- Hg3As4O8 [P2_1/c]: r²SCAN+rVV10 shear modulus 9 GPa, Young's modulus 24 GPa
- GaCu2BS4 [I-4]: r2SCAN shear modulus 50 GPa, Young's modulus 129 GPa